Simulation summary

compound	space group	system	measured	theory	result
trigonal WAs$_{2}$Se$_{2}$	P3m1, no. 156	-	-	r²SCAN+rVV10	formation energy -0.32 eV/atom
Ba2HgWO6	I4/m	-	-	r2SCAN meta-GGA	formation energy -2.40 eV/atom
orthorhombic HfMnB$_{4}$	Cmmm, no. 65	-	-	r2SCAN meta-GGA	mass density 8.74 g/cc; formation energy ΔE$_{cp}$ relative to the most competing phases 34 meV/atom; E$_{coh}$ per atom 6.40 eV/atom; density of states at the Fermi level 0.24 per eV per atom
Hf2Nb4Ge6Sb5Te	P4mm	-	-	r2SCAN meta-GGA	mass density 8.87 g/cc; E$_{coh}$ per atom 4.70 eV/atom; density of states at the Fermi level 0.295 per eV per atom
ScH2Br	P-6m2	(0001) surface	-	r2SCAN meta-GGA	surface energy σ 0.03 J/m2
orthorhombic Co$_{5}$NiGeSi	Pmmn, no. 59	-	-	r2SCAN meta-GGA	bulk elastic modulus 211 GPa
monoclinic CuGeTeO$_{6}$	C2, no. 5	-	-	HSE06 hybrid DFT	theoretical smallest direct band-gap energy E$_{g}$,dir 3.63 eV
hexagonal Ti$_{4}$VN$_{5}$	P6$_{3}$/mmc, no. 194	-	-	r2SCAN meta-GGA	bulk elastic modulus 276 GPa
tetragonal CrSi$_{2}$	I4/mmm, no. 139	-	CrSi2 (P6222): density = 4.98 g/cm³ (300 K)	r2SCAN meta-GGA	mass density 5.16 g/cc; formation energy ΔE$_{cp}$ relative to the most competing phases -123 meV/atom; E$_{coh}$ per atom 4.54 eV/atom; density of states at the Fermi level 0.05 per eV per atom
(2 1 1) orthorhombic YZrRh$_{2}$ surface	Amm2, no. 38	-	-	r2SCAN meta-GGA	surface energy σ 1.46 J/m2
orthorhombic Zr$_{3}$Fe	Pnma, no. 62	-	-	DFT (PBEsol)	formation energy -0.13 eV/atom
tetragonal YCuOBr$_{2}$	P4/nmm, no. 129	-	-	r2SCAN meta-GGA	bulk elastic modulus 23 GPa